First-principles data

Calculations on omeiite (OsAs2) (Pnnm) with HSE06 + SOC yield a undoped Seebeck coefficient with scattering by density of states (600 K) of -687 μV/K and a undoped Seebeck coefficient with scattering by density of states (900 K) of -490 μV/K.
With r2SCAN + SOC, we obtain for suredaite (PbSnS3) (remark: The undoped crystal's own electrons and holes change the coefficient by 10 μV/K or more up to 10¹⁸ per cm³ at 900 K, and the second set's often at heavier doping and lower temperature too. Those values hang on the gap, and on giving electrons and holes the same relaxation time. r2SCAN usually makes a gap too narrow. HSE06 gives these bands a gap of 1.56 eV) a undoped Seebeck coefficient with scattering by density of states (600 K) of 198 μV/K and a undoped Seebeck coefficient with scattering by density of states (900 K) of 169 μV/K.
Calculations on BiRhTeO6 (P-31c) with r2SCAN + SOC (remark: The undoped crystal's own electrons and holes change the coefficient by 10 μV/K or more up to 10¹⁸ per cm³ at 900 K, and the second set's often at heavier doping and lower temperature too. Those values hang on the gap, and on giving electrons and holes the same relaxation time. r2SCAN usually makes a gap too narrow. HSE06 gives these bands a gap of 2.36 eV) yield a undoped Seebeck coefficient with scattering by density of states (600 K) of -790 μV/K and a undoped Seebeck coefficient with scattering by density of states (900 K) of -578 μV/K.
Calculations on Cu2CdSnTe2S2 (Fmm2) with r2SCAN + SOC (remark: The undoped crystal's own electrons and holes change the coefficient by 10 μV/K or more up to 10¹⁹ per cm³ at 300 K, up to 10²⁰ at 600 K and up to 10²⁰ at 900 K, and the second set's often at heavier doping and lower temperature too. Those values, of which some even have their sign reversed, hang on the gap, and on giving electrons and holes the same relaxation time. r2SCAN usually makes a gap too narrow. HSE06 gives these bands a gap of 0.53 eV) yield a undoped Seebeck coefficient with scattering by density of states (300 K) of -95 μV/K, a undoped Seebeck coefficient with scattering by density of states (600 K) of -92 μV/K and a undoped Seebeck coefficient with scattering by density of states (900 K) of -89 μV/K.
Calculations on Ag3Sc3TiS8 (R-3m) with HSE06 + SOC yield a undoped Seebeck coefficient with scattering by density of states (900 K) of 864 μV/K.
Calculations on pirquitasite (AZTS) (I-4) with r2SCAN + SOC (remark: The undoped crystal's own electrons and holes change the coefficient by 10 μV/K or more up to 10¹⁸ per cm³ at 900 K, and the second set's often at heavier doping and lower temperature too. Those values hang on the gap, and on giving electrons and holes the same relaxation time. r2SCAN usually makes a gap too narrow. HSE06 gives these bands a gap of 1.63 eV) yield a undoped Seebeck coefficient with scattering by density of states (600 K) of -794 μV/K and a undoped Seebeck coefficient with scattering by density of states (900 K) of -519 μV/K.
With r2SCAN + SOC, we obtain for LaAg3Se3 (R-3) a undoped Seebeck coefficient with scattering by density of states (900 K) of -727 μV/K.
Calculations on RuBi4I2 (I4/m) with HSE06 + SOC yield a undoped Seebeck coefficient with scattering by density of states (600 K) of -684 μV/K and a undoped Seebeck coefficient with scattering by density of states (900 K) of -478 μV/K.
With HSE06 + SOC, we obtain for BaAg2GeS4 (I-42m) a undoped Seebeck coefficient with scattering by density of states (900 K) of -807 μV/K.
With r2SCAN + SOC, we obtain for Zn3Te2Se (Cc) a undoped Seebeck coefficient with scattering by density of states (900 K) of -863 μV/K.
Calculations on Sr2Bi3 (Pnna) with r2SCAN + SOC (remark: The undoped crystal's own electrons and holes change the coefficient by 10 μV/K or more up to 10²¹ per cm³ at 300 K, up to 10²¹ at 600 K and up to 10²¹ at 900 K, and the second set's often at heavier doping and lower temperature too. Those values, of which some even have their sign reversed, hang on the overlap, and on giving electrons and holes the same relaxation time. r2SCAN can close a real gap. HSE06 gives these bands no gap) yield a undoped Seebeck coefficient with scattering by density of states (300 K) of -6 μV/K, a undoped Seebeck coefficient with scattering by density of states (600 K) of -11 μV/K and a undoped Seebeck coefficient with scattering by density of states (900 K) of -19 μV/K.
Calculations on Ag9BS6 (P1) with r2SCAN + SOC (remark: The undoped crystal's own electrons and holes change the coefficient by 10 μV/K or more up to 10¹⁸ per cm³ at 600 K and up to 10¹⁹ at 900 K, and the second set's often at heavier doping and lower temperature too. Those values, of which some even have their sign reversed, hang on the gap, and on giving electrons and holes the same relaxation time. r2SCAN usually makes a gap too narrow. HSE06 gives these bands a gap of 1.17 eV) yield a undoped Seebeck coefficient with scattering by density of states (600 K) of -490 μV/K and a undoped Seebeck coefficient with scattering by density of states (900 K) of -309 μV/K.